| Formula | Space group | Case | Method | Remark | ΔE$_{f}$ [eV/atom] |
|---|---|---|---|---|---|
| CsRbCu2F6 | I422 | - | DFT-HSE06 | - | -2.1 |
| Hf$_{3}$Sb$_{4}$Ta | R3 | - | PET-OMat-S (machine-learned potential) | - | -0.4 |
| Co$_{2}$LaLu$_{3}$Sn$_{5}$ | Cm | - | DFT-r2SCAN | - | -0.5 |
| Sc4SbTeSe2 | P2/m | - | LAK | doubtful: it includes the strain energy of another functional's geometry | -1.3 |
| Se$_{6}$TeTi$_{2}$ | C2/m | atomically thin sheet, 1 layer | r2SCAN+D3(BJ) | - | -0.8 |
| Sr2ZnP2 | Ibam | - | DFT-HSE06 | - | -1.0 |
| AsCuNaRb | P2$_{1}$/m | - | DFT-PBEsol | - | -0.3 |
| AsB$_{5}$N$_{2}$P$_{2}$ | I$\bar{4}$m2 | - | DFT-HSE06 | - | -0.2 |
| MgScZr | P4/nmm | - | DFT-r2SCAN | - | 0.0 |
| AgIn$_{3}$Rh$_{2}$Y$_{3}$ | P$\bar{6}$2m | - | PET-OMAD-S (machine-learned potential) | - | -0.7 |
| GaHf$_{6}$P$_{2}$ | P$\bar{6}$2m | - | SevenNet-0 (machine-learned potential) | - | -0.8 |
| MgBeSe2 | Cm | - | DFT-r2SCAN | - | -1.1 |
| AgCs$_{3}$F$_{4}$ | Immm | - | DFT-r2SCAN | - | -2.4 |
| BaGeSi | P2$_{1}$3 | - | DFT-r2SCAN | - | -0.5 |
| Co$_{2}$Ge$_{4}$NbNi$_{2}$W$_{3}$ | Pm | - | DFT-PBEsol | - | -0.2 |
| RuV$_{5}$ | Cmmm | - | PET-OMAD-S (machine-learned potential) | - | -0.2 |
| Ca2PbI6 | P-31m | - | MACE-MPA-0+D3(BJ) (machine-learned potential) | - | -1.6 |
| Ag$_{4}$Au$_{2}$In$_{3}$Sn | Amm2 | - | PET-OMat-S (machine-learned potential) | - | 0.0 |
| As$_{2}$BaHf | R$\bar{3}$m | - | r2SCAN+SOC | doubtful: it includes the strain energy of another functional's geometry | -1.3 |
| AuF$_{12}$Sb$_{2}$ | P$\bar{1}$ | - | SCAN+rVV10 | doubtful: it includes the strain energy of another functional's geometry | -2.1 |
| N$_{7}$Nb$_{2}$Ta$_{3}$V$_{2}$ | P3m1 | - | N12 | doubtful: it includes the strain energy of another functional's geometry | -1.1 |
| Ca4Mg | I4/m | - | DFT-r2SCAN | - | 0.0 |
| Cd4SiGe3P4As4 | P1 | - | DFT-r2SCAN | - | -0.2 |
| Al$_{3}$CoCu$_{2}$Sc$_{2}$Zr | Amm2 | - | DFT-PBEsol | - | -0.5 |